Calculated properties

compound  symmetry  system  method  calculated bandgap [eV]
(11-20) Mg$_2$CdZnO$_4$ surface  #156  6.7-Å-thick slab  HSE06@PBE  3.01